Compound & Method & Remark & Result \\
\hline
elementary step Hf(NH)Br₂* → HfBr₂* + NH* on HfN(100) with mixed Hf/N termination & harmonic transition-state theory on RPBE//rev-vdW-DF2 & the program warned about an electronic state & 200 °C forward rate constant, log10(k/s⁻¹) -8.9; 300 °C forward rate constant, log10(k/s⁻¹) -5.1; 400 °C forward rate constant, log10(k/s⁻¹) -2.4; log10 of the reverse rate constant in s⁻¹ at 300 °C, per site at unit coverages 6.0 \\
dissociation of adsorbed HCHO into CH₂* and O* on Si-terminated Mo₅Si₃(110) & harmonic transition-state theory on RPBE//rev-vdW-DF2 & - & 200 °C forward rate constant, log10(k/s⁻¹) 3.3; 300 °C forward rate constant, log10(k/s⁻¹) 5.1; 400 °C forward rate constant, log10(k/s⁻¹) 6.4; log10 of the reverse rate constant in s⁻¹ at 300 °C, per site at unit coverages -5.7; log₁₀ of the surface reaction probability per collision from the gas phase at 300 °C -4.2 \\
the reaction Ir(CH2CHCHCH2)* + O* → Ir* + CH2CHCHCH2O* on Ir(211) & harmonic transition-state theory on optB88-vdW//rev-vdW-DF2 & the same calculation in rev-vdW-DF2 missed its lab check on barriers; the saddle is only one stage's, and another may be higher; a much lower path may exist; DFT didn't follow the whole path & log10 of the forward rate constant in site⁻¹ s⁻¹ at 200 °C and unit coverages -17.3; log10 of the forward rate constant in site⁻¹ s⁻¹ at 300 °C and unit coverages -12.1; log10 of the forward rate constant in site⁻¹ s⁻¹ at 400 °C and unit coverages -8.4; log10 of the reverse rate constant in s⁻¹ at 300 °C, per site at unit coverages -4.8 \\
elementary step SiH₂Cl* + * → SiH₂* + Cl* on Mo(321) & harmonic transition-state theory on optB88-vdW//rev-vdW-DF2 & the same calculation in rev-vdW-DF2 missed its lab check on barriers; further bonds break past the saddle & 200 °C forward rate constant, log10(k/s⁻¹) 11.2; 300 °C forward rate constant, log10(k/s⁻¹) 11.4; 400 °C forward rate constant, log10(k/s⁻¹) 11.6; log10 of the reverse rate constant in s⁻¹ at 300 °C, per site at unit coverages 1.5 \\
Zn(C₂H₅)₂F(a) + RuOF₃(a) → RuO(C₂H₅)F₃(a) + Zn(C₂H₅)F(a) on a Ru(0001) surface & harmonic transition-state theory on RPBE//rev-vdW-DF2 & further bonds break past the saddle & log10 of the forward rate constant in site⁻¹ s⁻¹ at 200 °C and unit coverages 3.8; log10 of the forward rate constant in site⁻¹ s⁻¹ at 300 °C and unit coverages 5.3; log10 of the forward rate constant in site⁻¹ s⁻¹ at 400 °C and unit coverages 6.4; log10 of the reverse rate constant in s⁻¹ at 300 °C, per site at unit coverages -0.2 \\
Al(CH₂CHCH₂)Cl₂(a) → Al(CH₂CHCH₂)Cl(a) + Cl(a) on CoAl(110)-Al/Co & harmonic transition-state theory on rev-vdW-DF2 & this method missed its lab check on barriers & 200 °C forward rate constant, log10(k/s⁻¹) 11.1; 300 °C forward rate constant, log10(k/s⁻¹) 11.3; 400 °C forward rate constant, log10(k/s⁻¹) 11.5; log10 of the reverse rate constant in s⁻¹ at 300 °C, per site at unit coverages 9.9; log₁₀ of the surface reaction probability per collision from the gas phase at 300 °C 0.0 \\
reaction H2* + Cl* → HCl* + H* on Al-terminated γ-TiAl(110) & harmonic transition-state theory on RPBE//rev-vdW-DF2 & a lower path, on which other bonds change too, may exist & log10 of the forward rate constant in site⁻¹ s⁻¹ at 200 °C and unit coverages -4.9; log10 of the forward rate constant in site⁻¹ s⁻¹ at 300 °C and unit coverages -2.2; log10 of the forward rate constant in site⁻¹ s⁻¹ at 400 °C and unit coverages -0.3; log10 of the reverse rate constant in s⁻¹ at 300 °C, per site at unit coverages 5.1 \\
CH₃C(CH₃)NC(a) → CH₃C(CH₂)NC(a) + H(a) on NiSi(111)-Ni/Si & harmonic transition-state theory on RPBE//rev-vdW-DF2 & - & 200 °C forward rate constant, log10(k/s⁻¹) -3.2; 300 °C forward rate constant, log10(k/s⁻¹) -0.5; 400 °C forward rate constant, log10(k/s⁻¹) 1.4 \\